A V(Cu)^0 center in CuHfKSe2Te (space group Cmcm) (Cu-rich regime) was studied in r2SCAN+rVV10, where its formation energy E_f equals 0.07 eV. B6NpO12 (space group R-3) was studied in r²SCAN, where its E_form equals -2.56 eV/atom.